{"compound": "TiNiGe2", "space_group": "Pmn21", "system": "(100) surface, 9.7 Å film", "method": "DFT (r2SCAN)", "N(E) within ~0.2 eV of EF [states/eV per atom]": 0.522}
{"compound": "hexagonal Gd2O3", "space_group": "P-3m1, No. 164", "system": "(0001) face, 11.7 Å film", "method": "LDA+U", "maximum local spin moment [Bohr magnetons]": 6.862}